Computed values

interstitial H in amorphous In-Ga-Sn oxide (In:Ga:Sn = 1:1:1), charge -1, as a hydroxyl whose O is bonded to Ga at 1.92 Å, Sn at 2.06 Å, with the next O 1.6 Å from H by r2SCAN (remark: a learned potential made the glass; this method's wavenumbers just missed their lab check) → harmonic wavenumber of the O–H stretching mode 3113 1/cm, d_O-H 0.992 Å, Bader atomic charge of H 0.64 e
interstitial hydrogen in amorphous indium tungsten oxide (In:W = 5:1), charge +1, as a hydroxyl whose O is bonded to In at 2.17 Å, In at 2.25 Å, W at 2.44 Å, with the next O 1.86 Å from H by r2SCAN (remark: a learned potential made the glass; this method's wavenumbers just missed their lab check) → harmonic wavenumber of the O–H stretching mode 3424 1/cm, d_O-H 0.981 Å, Bader atomic charge of H 0.62 e